r²SCAN+rVV10 predicts that polar orthorhombic (Pca21) Hf0.5Zr0.5O2 with Y on 6.25% of the cation sites and compensating vacancies on 1.56% of the O sites ((001) film at -3% biaxial strain, one quasi-random Hf15Zr15Y2O63 cell) has a CN_eff(Y) of 6.3, a mean Y bond length of 2.232 Å, a CN_eff(Hf) of 6.7, a mean Hf bond length of 2.107 Å, a CN_eff(Zr) of 6.7 and a mean Zr bond length of 2.118 Å.